With vdW-DF2, we obtain for MnCuCo4Sn2 (space group P4/mmm) (1 + 1 superlattice) (remark: doubtful: it relaxed to a cell whose proportions differ from the given one's by over 8%) an E_f of 0.20 eV atom⁻¹. Calculations on Ba2CPNIBr (space group Pm) (2 + 2 superlattice) with r2SCAN meta-GGA yield an electron effective mass of 1.56 mₑ. Calculations on trigonal ordered Mg0.5Zn0.5O (space group P3m1) (SL with (m, n) = (1, 1)) with HSE06 hybrid DFT yield a Hill shear modulus of 49.34 GPa, a Young's modulus E in the Hill approximation of 131.9 GPa, a Poisson's ratio (Voigt–Reuss–Hill average) of 0.337, an aggregate compressional wave velocity V_P of 6.864 km s⁻¹, a S-wave velocity of the polycrystalline material of 3.405 km s⁻¹ and an elastic-constant Debye temperature T_D of 498.8 K. With DFT (PBEsol), we obtain for monoclinic Cd2C3 (space group C2/m) an E_f of 0.91 eV atom⁻¹. With DFT-LDA, we obtain for orthorhombic Ti2In (space group Cmcm) a mean density of states in a window of roughly ±0.4 eV centred on E_F of 1.098 states/eV per atom. With vdW-DF3-opt1, we obtain for tetragonal HfIr (space group P4/mmm) a mean density of states in a window of roughly ±0.4 eV centred on E_F of 0.747 states/eV per atom. Calculations on hexagonal TlSb2 (space group P6/mmm) with WC yield a mean density of states in a window of roughly ±0.4 eV centred on E_F of 0.511 states/eV per atom. Calculations on orthorhombic LaAuCuGaSn (space group Pma2) (SL with (m, n) = (2, 2)) with PET-OMat-S (machine-learned potential) yield a bulk modulus of 80 GPa. Calculations on Pt2NiGa (space group I4/mmm) with PBEsol+DMFT yield a highest long-lived on-site d-electron moment in the paramagnetic (PM) phase of 0.425 Bohr magnetons, a largest instantaneous d-shell moment m_inst of 1.030 Bohr magnetons and a quasiparticle mass renormalisation of 2.049. Calculations on tetragonal Ca2MoSeO8 (space group I-4) (SL with (m, n) = (1, 1)) with PET-OMat-S+D3(BJ) (machine-learned potential) yield a Hill shear modulus of 42.55 GPa, a Young's modulus E in the Hill approximation of 109.1 GPa, a maximum zone-centre vibrational frequency of the computational cell of 823.9 cm⁻¹, a Poisson's ratio (Voigt–Reuss–Hill average) of 0.282, an aggregate compressional wave velocity V_P of 5.817 km s⁻¹ and a S-wave velocity of the polycrystalline material of 3.204 km s⁻¹. With rev-vdW-DF2, we obtain for rhombohedral CrMoO4 (space group R3m) (SL with (m, n) = (1, 1)) an E_f of -1.94 eV atom⁻¹. With LMBJ, we obtain for perovskite-type RbNbO3 (space group Amm2) an electron effective mass of 0.81 mₑ. Calculations on monoclinic Cd3S2Se (space group Cc) with TASK yield an absorption edge at α = 10 μm⁻¹ of 3.794 eV, a 589 nm reflectivity of 15.56 %, an index of refraction at 589 nm of 2.303, an extinction coefficient k at 589 nm of 0.001, an index of refraction at 193 nm of 2.419 and an extinction coefficient k at 193 nm of 0.892. Calculations on Zn2GaMg (space group C2/m) with MACE-MPA-0 (machine-learned potential) yield an elastic-constant Debye temperature T_D of 180.3 K. With DFT (PBEsol), we obtain for CaLaCu2Ge4 (space group Amm2) a volume per atom of 19.1 Å3/atom. With DFT (PBEsol), we obtain for tetragonal LaZr2Pd2 (space group I4/mmm) an E_f of -0.46 eV atom⁻¹.